Computed values

Crystal & Space group & Case & Functional & Remark & A_iso(¹⁷⁷Hf) [MHz] & Axial part (A∥ − A_iso)/2 of the ¹⁷⁷Hf hyperfine tensor [MHz] \\
\hline
monoclinic HfO2 & #14 & W–Sr complex (W_{Hf}–Sr_{Hf}), charge -1, spin 1/2, about C1 symmetry, nucleus: Hf with 7 O at 2.06 to 2.26 Å, 3.45 Å from the atom with the most spin & r²SCAN on HSE06 geometries & hardly checked against measurements for such a metal; the isotropic part lacks core polarization & 7.60 & -0.19 \\